Simulation summary

BaBi4Mg4S2Sr3 in Amm2 by SevenNet-l3i5 (machine-learned potential) → shear modulus (Hill average) 17.67 GPa, Young's modulus (Hill average) 46.68 GPa, Poisson's ratio (Hill average) 0.321, longitudinal speed of sound in a polycrystal 3.506 km/s, transverse speed of sound in a polycrystal 1.801 km/s, elastic Debye temperature 192.4 K